Simulation summary

gaseous BaMe, name: methylbarium by binary-encounter-Bethe (BEB) theory on G0W0 levels//ωB97X-D3(BJ) (remark: not checked against measurements; too low, as an outer core shell is left out) -> electron-impact TICS at 8 eV 3.33 Å², electron-impact TICS at 10 eV 5.07 Å², electron-impact TICS at 12 eV 6.29 Å², electron-impact TICS at 15 eV 8.01 Å², electron-impact TICS at 20 eV 9.71 Å², electron-impact TICS at 30 eV 11.1 Å²
gaseous ZrH(iPr)3, name: hydridotriisopropylzirconium by binary-encounter-Bethe (BEB) theory on Hartree-Fock orbitals with an ωB97M-V threshold (remark: not checked against measurements) -> electron-impact TICS at 8 eV 0.0419 Å², electron-impact TICS at 10 eV 0.738 Å², electron-impact TICS at 12 eV 2.14 Å², electron-impact TICS at 15 eV 4.81 Å², electron-impact TICS at 20 eV 11.4 Å², electron-impact TICS at 30 eV 20.8 Å²
gaseous V(NMe2)3, name: tris(dimethylamido)vanadium by binary-encounter-Bethe (BEB) theory on Hartree-Fock orbitals with an ωB97M-V threshold (remark: not checked against measurements) -> electron-impact TICS at 8 eV 0.133 Å²
gaseous Mn(iPr-amd)2, name: bis(N,N'-diisopropylacetamidinato)manganese by binary-encounter-Bethe (BEB) theory on Hartree-Fock orbitals with an ωB97M-V threshold (remark: not checked against measurements; its ionization threshold is unsure) -> electron-impact TICS at 8 eV 0.409 Å², electron-impact TICS at 10 eV 1.29 Å², electron-impact TICS at 12 eV 2.48 Å², electron-impact TICS at 15 eV 6.37 Å², electron-impact TICS at 20 eV 17.0 Å², electron-impact TICS at 30 eV 33.5 Å²